Calculated properties

optB88-vdW on rev-vdW-DF2 geometries predicts that an ordered monolayer of the carboxylic acid C7HF5O2 (R-COOH → RCOO* + H*, R = pentafluorophenyl, H* on a surface anion) on bare TiO2(110) in the rutile structure (areal density 2.61 nm⁻², 1-molecule supercell) (remark: not checked against measurements; sensitive to the slab's thickness) has a monolayer formation energy per molecule from the uncoated substrate and the vapor (negative values favorable) of -2.31 eV.